First-principles data

| Formula | Case | Method | Remark | Result |
|---|---|---|---|---|
| 1L-NbOI2 (NbOI2-type) | at -1% biaxial strain, relaxed from a polar start | DFT-r2SCAN | not checked against measurements | lattice constant along the M–O chain axis 3.876 Å; lattice constant along the halogen-bridged axis 7.474 Å; geometric thickness (between the outermost planes of atomic centers) 4.61 Å; dimerization, long minus short halogen-bridged metal–metal distance 1.264 Å; in-plane 2D polarization 96 pC/m; Z_eff per metal atom over its polar displacement 9.8 e |
| monolayer TaOF2 in the NbOI2 structure | relaxed from a polar start | DFT-r2SCAN | not checked against measurements; it has no polar well | lattice constant along the M–O chain axis 3.829 Å; lattice constant along the halogen-bridged axis 5.887 Å; geometric thickness (between the outermost planes of atomic centers) 3.19 Å; dimerization, long minus short halogen-bridged metal–metal distance 0.542 Å |